Q: What does r²SCAN give for the B-P pair (B_Si–P_Si) in 3C-carborundum (3C polytype, charge 0, Cs symmetry, local vibrational mode: the 4th highest of 4, mainly a stretch of C-B, in a phonon gap) (remark: its lab check passed, but had no case like this)?
A: The isotopic shift Δν in the harmonic approximation (¹⁰B relative to ¹¹B at the B atom of the defect) is 6.0 cm^-1 and the Δν_harm (¹²C→¹³C, one C at 1.77 Å from defect B) is -13.3 cm^-1.

Task: estimate the r²SCAN result for N on O's site next to Si on Zr's site in monoclinic ZrO2 [P21/c] (charge -1, at a 4-fold site of O, C1 symmetry, local vibrational mode: the highest of 3, mainly a stretch of O-Si) (remark: its lab check passed, but had no case like this).
Answer: Δω_harm (²⁸Si→³⁰Si at defect Si) -7.9 cm^-1

Task: estimate the r²SCAN result for the Ge-O pair (Ge_La–Oᵢ) in hexagonal lanthanum sesquioxide (charge -1, C1 but nearly Cs symmetry, local vibrational mode: the 4th highest of 5, mostly of atoms other than the defect's O) (remark: its lab check passed, but had no case like this; the structure may be metastable in r2SCAN; the structure changed as it relaxed).
Answer: ν_harm(¹⁸O) − ν_harm(¹⁶O) for substitution of one oxygen atom 2.88 Å from the O of the defect -25.8 cm^-1

Task: estimate the r²SCAN result for the N-Si pair (N_O–Si_Y) in cubic yttrium sesquioxide [No. 206] (charge +4, C1 symmetry, local vibrational mode: the 5th highest of 6) (remark: its lab check passed, but had no case like this).
Answer: Δω_harm (²⁸Si→³⁰Si at defect Si) -1.9 cm^-1, Δω_harm (¹⁴N → ¹⁵N at the defect N) -11.0 cm^-1 and Δω_harm (¹⁶O → ¹⁸O at an O site 1.46 Å from the defect N) -11.8 cm^-1

Task: estimate the r²SCAN result for Al on Mg's site next to B on Mg's site in MgO [Fm-3m] (charge +2, Cs symmetry, local vibrational mode: the highest of 4) (remark: its lab check passed, but had no case like this).
Answer: isotopic shift Δν in the harmonic approximation (¹⁰B relative to ¹¹B at the B atom of the defect) 42.1 cm^-1

Q: What does r²SCAN give for S on O's site next to a vacancy of O in wurtzite ZnO [P63mc] (charge 0, Cs symmetry, local vibrational mode: the highest of 3, in a phonon gap) (remark: its lab check passed, but had no case like this)?
A: The isotopic shift of the harmonic frequency on replacing the defect's ³²S with ³⁴S is -7.2 cm^-1.

Task: estimate the r²SCAN result for the B-Ca pair (B_Ga–Ca_Ga) in α-gallium mononitride (charge -1, Cs symmetry, local vibrational mode: the 8th highest of 8 found about its light atoms, in a phonon gap) (remark: its lab check passed, but had no case like this; the structure may be metastable in r2SCAN).
Answer: isotopic shift Δν in the harmonic approximation (¹⁰B relative to ¹¹B at the B atom of the defect) 3.9 cm^-1

Task: estimate the r²SCAN result for the Sn-F pair (Sn_Ge–Fᵢ) in zinc-blende SiGe [No. 216] (an ordered alloy, charge +1, C1 but nearly Cs symmetry, local vibrational mode: the 2nd highest of 5 found about its light atoms, mostly of atoms other than the defect's F) (remark: the defect has a further local mode, which wasn't calculated).
Answer: Δω_harm (²⁸Si→³⁰Si, one Si at 1.68 Å from defect F) -4.6 cm^-1

Q: What does r²SCAN give for the Mg-O pair (Mg_Ga–O_As) in ZB gallium monoarsenide (charge 0, Cs symmetry, local vibrational mode: the 3rd highest of 4, shared by the defect's Mg and O)?
A: The harmonic wavenumber shift Δν on substituting ¹⁸O for ¹⁶O at the defect's oxygen site is -4.7 cm^-1 and the harmonic isotopic frequency shift on replacing ²⁴Mg with ²⁶Mg at the defect's Mg site is -5.3 cm^-1.

Task: estimate the r²SCAN result for Cd on In's site next to Si on In's site in zinc-blende InP [F-43m] (charge 0, Cs symmetry, local vibrational mode: the 6th highest of 8 found about its light atoms, in a phonon gap) (remark: its lab check passed, but had no case like this; further local modes may be missing).
Answer: Δω_harm (²⁸Si→³⁰Si at defect Si) -2.0 cm^-1

Q: What does r²SCAN give for the Si-Cu pair (Si_Hf–Cuᵢ) in m-hafnium(IV) oxide (charge 0, C1 symmetry, local vibrational mode: the 2nd highest of 2, mainly a stretch of O-Si) (remark: its lab check passed, but had no case like this)?
A: The Δω_harm (²⁸Si→³⁰Si at defect Si) is -5.2 cm^-1 and the Δω_harm (¹⁶O → ¹⁸O at an O site 1.64 Å from the defect Si) is -30.6 cm^-1.

Q: What does r²SCAN give for the Bi-C pair (Bi_Ge–C_Ge) in diamond-cubic germanium (at the measured lattice, charge +1, C3v symmetry, local vibrational mode: the highest of 2, 2-fold degenerate)?
A: The Δω_harm (¹²C→¹³C at defect C) is -19.4 cm^-1.